Computed values

Calculations on YFe<sub>2</sub>AsN (Cmcm) with r²SCAN + spin-orbit coupling yield a magnetocrystalline anisotropy constant of 0.62 MJ/m³ and a magnetic anisotropy energy (MAE) of 0.14 meV per magnetic atom. With r²SCAN + spin-orbit coupling, we obtain for CoNi<sub>2</sub>Pt<sub>6</sub> (P-1) a magnetocrystalline anisotropy constant of 0.98 MJ/m³, a magnetic anisotropy energy (MAE) of 0.26 meV per magnetic atom, a magnetocrystalline anisotropy field μ₀H_A of 4.3 T, a hardness parameter κ of 1.94 and a theoretical (BH)_max of 65 kJ/m³.